With r²SCAN, we obtain for Mg4NiPtIn2 (P-6m2) a real part ε_1 of the complex permittivity for 633 nm light of -2.4 and an Im(ε) at 633 nm of 21.
Calculations on trigonal BaHgNiF6 (P-31c, No. 163) with r2SCAN+U yield a paramagnetic Curie–Weiss temperature of -0.48 K.
Calculations on TiNb2Sn (P42/mmc) with r²SCAN yield a saturation magnetic polarisation J_s of 0.20 T and a spin polarization at the Fermi level of 12 %.
With r2SCAN+rVV10, we obtain for the 121Sb Mössbauer spectrum of Y4ZrSb5 (I4/mmm) an average isomer shift relative to InSb of 1.50 mm/s.
With HSE, we obtain for trigonal Ra3EuTa2O9 (P-3m1, No. 164) a computed lowest direct bandgap of 1.02 eV.
Calculations on monoclinic La6Ge2Sb3Te (C2/m, No. 12) with r2SCAN+rVV10 yield a Drude plasma energy ħΩ_p of 2.32 eV, a Fermi velocity v_F (rms) of 3.59 ×10⁵ m/s, a ρλ of 35.2 ×10⁻¹⁶ Ω m², a ħω_p,min of 1.89 eV, a plasma frequency along the direction where it is highest of 2.52 eV and a ρλ along the most favorable axis of 31.1 ×10⁻¹⁶ Ω m².
With r²SCAN, we obtain for Fe2CuGa (I4/mmm) a Ga 4p electron count per atom (filled states) of 2.8 and a band center ε_4p − E_F of occupied Ga states of -3.98 eV.
Calculations on monoclinic Rb3LaSb2Te6 (C2/m, No. 12) with r2SCAN+rVV10 yield a shortest Sb–Te bond length of 3.10 Å, a shortest La–Te bond length of 3.23 Å and a shortest Rb–Te bond length of 3.58 Å.
With r²SCAN, we obtain for tetragonal YMn2Si2C (P4/mmm, No. 123) a shear modulus G of 95.2 GPa, a Young's modulus E of 228 GPa, a negative ratio of transverse to axial strain of 0.19, a crystal density of 5.37 g/cm3, a B of 124 GPa and a universal anisotropy index A^U of 0.09.
Calculations on Hf2Ni2Ir4B (I4/mmm) with r²SCAN yield a formation energy from the elements of -0.80 eV atom⁻¹.
With r²SCAN, we obtain for orthorhombic TiTa14Nb (Cmmm, No. 65) a Ti-3d N(E_F) per eV per Ti atom of 1.65, a Ta-5d N(E_F) per eV per Ta atom of 1.05 and a Nb-4d N(E_F) per eV per Nb atom of 0.85.
Calculations on rhombohedral Y4MgZn2Ga (R-3m, No. 166) with r²SCAN yield a shortest Y–Ga bond length of 3.00 Å, a shortest Y–Zn bond length of 3.02 Å and a shortest Y–Mg bond length of 3.19 Å.
With r²SCAN, we obtain for trigonal YMg3Al8 (P3m1, No. 156) a cell volume per atom of 18.8 Å3/atom.
With r²SCAN, we obtain for tetragonal Ca2Pd5Al2Sn (P4/mbm, No. 127) a reflectance (λ = 450 nm) of 49 %, a reflectance (λ = 550 nm) of 57 %, a reflectance (λ = 633 nm) of 63 % and a reflectance (λ = 650 nm) of 65 %.
With r2SCAN shifted to the HSE06 gap with spin–orbit coupling, we obtain for cubic Sr12Bi4PN3 (Im-3m, No. 229) a direct absorption coefficient at 589 nm of 21 per μm and a photovoltaic efficiency limit of a 0.5 μm film from direct optical transitions of 16.1 %.
Calculations on monoclinic Rb2SrNpO4 (P2/m, No. 10) with r2SCAN+U yield a cell volume per atom of 18.7 Å3/atom.